First-principles data

DD-PBE0 on HSE06 geometries predicts that substitutional rhodium on the indium site (Rh_{In}) in c-In₂O₃ (charge +1, spin 1/2, on the In site with 6 O at a mean 2.18 Å, about Ci symmetry, nucleus: In with 6 O at 2.13 to 2.27 Å, 3.34 Å from the atom with the most spin, mean of 2 alike) has an e²Qq/h of ¹¹⁵In of 157 MHz and a net spin within the atom's Voronoi cell of -0.001 electrons.